Computed values

Compound & Symmetry & Case & Method & Remark & Result \\
\hline
NaSn$_{2}$ & Fd$\bar{3}$m & - & PBE+D3(BJ) & doubtful & near-Fermi-level density of states (DOS, window half-width ≈ 0.4 eV) 0.561 states/eV per atom \\
pyrite-type nickel disulfide & - & - & PBEsol & - & near-Fermi-level density of states (DOS, window half-width ≈ 0.4 eV) 0.729 states/eV per atom \\
CoNi$_{4}$Si$_{10}$ & R$\bar{3}$m & +1.2% (0001) biaxial strain & BLYP & - & near-Fermi-level density of states (DOS, window half-width ≈ 0.4 eV) 0.227 states/eV per atom \\
chromium nitride & I4/mmm & - & PBEsol & doubtful & near-Fermi-level density of states (DOS, window half-width ≈ 0.4 eV) 0.631 states/eV per atom \\
HfWO$_{4}$ & Pmn2$_{1}$ & -1.2% (001) biaxial strain & LDA & - & near-Fermi-level density of states (DOS, window half-width ≈ 0.4 eV) 0.330 states/eV per atom \\
HfTaN2 & C2 & - & r²SCAN & - & near-Fermi-level density of states (DOS, window half-width ≈ 0.4 eV) 0.291 states/eV per atom \\
SnSiGe8C2 & Cm & - & PBE+D3(BJ) & - & near-Fermi-level density of states (DOS, window half-width ≈ 0.4 eV) 0.098 states/eV per atom \\
VSnSe$_{4}$ & P2/m & under uniaxial strain of -1.5% in the [010] direction & PBE+rVV10L & - & near-Fermi-level density of states (DOS, window half-width ≈ 0.4 eV) 0.575 states/eV per atom; largest atomic spin magnetic moment 1.055 μ_B \\
TiCd2 & P63/mmc & on the lattice of TiZn2 & PBE & doubtful & near-Fermi-level density of states (DOS, window half-width ≈ 0.4 eV) 0.689 states/eV per atom; largest atomic spin magnetic moment 0.796 μ_B \\
TiMo$_{2}$Co$_{2}$Si$_{3}$ & Cmcm & pressure: 2 GPa & PBEsol & - & near-Fermi-level density of states (DOS, window half-width ≈ 0.4 eV) 0.484 states/eV per atom \\
TiTaC$_{2}$ & P2/m & under uniaxial strain of +1.5% in the [001] direction & r²SCAN & - & near-Fermi-level density of states (DOS, window half-width ≈ 0.4 eV) 0.273 states/eV per atom; E(ε) − E(0) 3.657 meV/atom; uniaxial stress (+ tensile, − compressive) 7.396 GPa \\
Ti$_{3}$CN$_{2}$ & C2/m & (001) plane strained biaxially by -3%, remaining dimensions unchanged & PBEsol & - & near-Fermi-level density of states (DOS, window half-width ≈ 0.4 eV) 0.322 states/eV per atom; E(ε) − E(0) 40.50 meV/atom; average in-plane stress (σ$_{xx}$ + σ$_{yy}$)/2 (tensile > 0) -24.07 GPa \\